Calculated properties

amorphous InGaZnO4, O atom (bonded to 2 Ga and 1 Zn; 1.86 Å from the defect) at interstitial H (charge +1; as a hydroxyl; nearest metals Ga at 2.4 Å, In at 2.6 Å, Ga at 2.8 Å, Ga at 2.9 Å and Zn at 3.0 Å) by HSE06 on r2SCAN geometries (remark: such values missed their lab check; a learned potential made the glass; includes a lasting rearrangement of the glass) -> quadrupole coupling C_Q of ¹⁷O 3.49 MHz